First-principles data

## InAl₄N₅ (Imm2, orthorhombic), -2% biaxial strain in the (001) plane
PET-MAD-S 1.6 (machine-learned potential) results
energy relative to the unstrained structure: 8.035 meV/atom
average in-plane stress (tensile positive): -5.810 GPa

## Mg4ZnO5 (R-3m), -1.6% biaxial strain in the (0001) plane
rigid-ion Morse (force field) results
energy relative to the unstrained structure: 5.566 meV/atom
average in-plane stress (tensile positive): -6.070 GPa